Calculated properties

Ga2Se2S (Cc), temp. 300 K / DFT-r2SCAN / lattice thermal conductivity: 4.0 W/(m K) / isotopically pure lattice thermal conductivity: 4.1 W/(m K) / lattice thermal conductivity in 100 nm grains: 2.2 W/(m K) / lattice thermal diffusivity: 2.6 mm²/s / isochoric heat capacity: 1.57 MJ/(m³ K) / heat capacity weighted anharmonic linewidth percent of frequency: 1.2
AgScSnS4 (Imma), electrons / HSE06 + spin-orbit coupling / Seebeck coefficient at 300 K (doping 1e+18 per cm³): -306 μV/K / Seebeck coefficient at 300 K (doping 1e+19 per cm³): -133 μV/K / Seebeck coefficient at 300 K (doping 1e+20 per cm³): -37 μV/K